First-principles data

rev-vdW-DF2 predicts that AlCpCl2 adsorbed on Al/Co-terminated CoAl(110) has a smallest bond length between Al of the adsorbate and Co of the surface of 2.34 Å, a shortest Al(adsorbate)–Al(surface) bond length of 2.62 Å, a smallest bond length between C of the adsorbate and Co of the surface of 2.06 Å, a smallest bond length between C of the adsorbate and Al of the surface of 2.28 Å, a smallest bond length between Cl of the adsorbate and Co of the surface of 2.36 Å and a d_max(C-C) within the adsorbate of 1.52 Å.